Calculations on cubic PuZn2 [No. 227] with r2SCAN yield a formation energy of -0.30 eV per atom. With r2SCAN+D3(BJ)-ATM, we obtain for a neutral native Br interstitial in orthorhombic TaCl3Br [No. 71] (30-atom cell, μi = μi(pure element)) (remark: doubtful: it includes the strain energy of another functional's geometry) a formation energy of 1.28 eV. Calculations on tetragonal Ta5W4Ru [No. 123] with r2SCAN+rVV10 yield a density of states within about 0.4 eV of the Fermi level of 0.544 states/eV per atom. Calculations on the (110) surface of TiPdZnAl [F-43m] (6.5 Å film) with HSE06 yield a work function of 4.39 eV.